Computed values

NiCo₃ [Pmmn, No. 59]
functional: MEAM (force field)
B0: 197 GPa

Hf₃C₂Si [P6₃/mmc, No. 194]
functional: hybrid DFT (HSE06)
B0: 190 GPa